Calculated properties

crystal & case & method & remark & result \\
\hline
GeSe$_2$ (amorphous) & reaction Ge-Se + HCl → Ge-Cl + H-Se of one molecule with one Ge-Se bond, one typical site, d(Ge–Se) = 2.35 Å, ∠Ge–Se–Ge = 107°, attacked Ge coordination 4 Se, leaving Se coordination 2 Ge, molecule not yet present & r2SCAN+rVV10 & a learned potential made the glass & Bader charge of the attacked Ge 0.99 e; Bader charge of the leaving Se -0.47 e \\
GeSe (amorphous) & reaction Ge-Ge + H2S → Ge-SH + H-Ge of one molecule with one Ge-Ge bond, at one 2.5 Å bond picked for a low product and as typical, with the attacked Ge bonded to 3 Se and 1 Ge, and the leaving Ge to 4 Ge at angles of 82°, 107° and 112° to the bond, at the transition state & r2SCAN+rVV10 & a learned potential made the glass & Bader charge of the attacked Ge 1.00 e; Bader charge of the leaving Ge 0.00 e; Bader charge of the molecule's S -0.15 e; Bader charge of the transferred H 0.08 e \\